Simulation summary

r2SCAN+rVV10 predicts that CuHg2AlTe4 (Pmn21) has a mass-specific isochoric heat capacity at 298 K of 0.191 kJ/(kg K). DFT-r2SCAN gives Ta₂Mg₃O₈ (C2/c) a mass-specific isochoric heat capacity at 298 K of 0.421 kJ/(kg K). DFT-r2SCAN predicts that Be₁₇Ca₁₂O₂₉ (F4̄3m) has a mass-specific isochoric heat capacity at 298 K of 0.862 kJ/(kg K). DFT-r2SCAN predicts that α-Li₃BO₃ has a mass-specific isochoric heat capacity at 298 K of 1.39 kJ/(kg K). DFT-r2SCAN gives tetragonal LaOCl (P4/nmm) a mass-specific isochoric heat capacity at 298 K of 0.350 kJ/(kg K). r2SCAN+rVV10 predicts that Bi2OSe2 (Cmc21) has a mass-specific isochoric heat capacity at 298 K of 0.199 kJ/(kg K). DFT-r2SCAN predicts that β-ZnC₂O₄ has a mass-specific isochoric heat capacity at 298 K of 0.679 kJ/(kg K). r2SCAN+U gives CrF2 (P21/c) a mass-specific isochoric heat capacity at 298 K of 0.707 kJ/(kg K).